With DFT-HSE06, we obtain for BaSrMgSb₂ (#36) a mean atomic volume of 35.9 Å³/atom.